Simulation summary

With DFT (r2SCAN), we obtain for orthorhombic HfNbSi₂TaW [Ama2, no. 40] a volume of 16.2 Å³ per atom.

Calculations on monoclinic GePt₅ [C2/m, no. 12] with DFT (PBEsol) yield a lattice constant a of 4.406 Å, a lattice constant b of 9.546 Å, a lattice constant c of 4.436 Å, a density of 19.19 g/cm³, a mean distance to the nearest neighbour of 2.680 Å and a β of the conventional cell of 103.5 °.